formula  symmetry  theory  remark  excess enthalpy over a mechanical mixture of Pm WAsI and Pm WAsBr [meV/atom]
As4BrI3W4  Pm, monoclinic  PET-OMAD-S (machine-learned potential)  doubtful: it includes the strain energy of another functional's geometry  0.135